Computed values

K2Ca2SbBi (P4mm), neutral antimony antisite on the bismuth site (Sb(Bi)), 24-atom host supercell, chemical potentials taken from the elemental phases | MACE-MPA-0 (machine-learned potential) | ΔEf -0.30 eV
Nb5W (Cmmm), neutral W-on-Nb antisite (next to 8 Nb), 24-atom cell, Nb-rich | DFT-HSE06 (remark: doubtful: it includes the strain energy of another functional's geometry) | ΔEf 0.02 eV
Al4Cu2Rh (Cmmm), neutral aluminum antisite on the rhodium site (Al(Rh)), 42-atom host supercell, chemical potentials taken from the elemental phases | vdW-DF (remark: doubtful: it includes the strain energy of another functional's geometry) | ΔEf 3.07 eV
Ta2SrNaO6 (Cmmm), neutral missing oxygen atom (v(O)) (site 1 of 3), 30-atom host supercell, chemical potentials taken from the elemental phases | DFT-HSE06 (remark: doubtful: it includes the strain energy of another functional's geometry) | ΔEf 6.68 eV
Ga4B3P7 (Cm), neutral missing phosphorus atom (v(P)) (site 2 of 7), 42-atom host supercell, chemical potentials taken from the elemental phases | DFT-PBEsol | ΔEf 3.09 eV
GaEuGe (P6_3/mmc), neutral interstitial europium (Eu(i)), 36-atom host supercell, chemical potentials taken from the elemental phases | DFT-r2SCAN | ΔEf 1.06 eV
MgSc2VO6 (P1), neutral V interstitial, 30-atom cell, from the pure elements | DFT-r2SCAN | ΔEf -0.32 eV
Mo5WN6 (R32), neutral missing molybdenum atom (v(Mo)) (site 3 of 3), 48-atom host supercell, chemical potentials taken from the elemental phases | DFT (LDA) (remark: doubtful: it includes the strain energy of another functional's geometry) | ΔEf -0.09 eV
Pd3Zr (I4/mmm), neutral palladium antisite on the zirconium site (Pd(Zr)), supercell size: 32 atoms, chemical potential limit: Zr-rich | MS0 (remark: doubtful: it includes the strain energy of another functional's geometry) | ΔEf 4.17 eV
Ga5Mg6N (R-3c), neutral missing gallium atom (v(Ga)) (10-fold site), 24-atom host supercell, chemical potentials taken from the elemental phases | DFT-HSE06 (remark: doubtful: it includes the strain energy of another functional's geometry) | ΔEf 0.44 eV
BiAgPd6 (P4/mmm), neutral interstitial silver (Ag(i)), 32-atom host supercell, chemical potentials taken from the elemental phases | DFT-HSE06 (remark: doubtful: it includes the strain energy of another functional's geometry) | ΔEf 4.02 eV
Cd5Pb2Te7 (P1), neutral missing tellurium atom (v(Te)) (site 7 of 7), 28-atom host supercell, chemical potentials taken from the elemental phases | DFT (LDA) (remark: doubtful: it includes the strain energy of another functional's geometry) | ΔEf 2.19 eV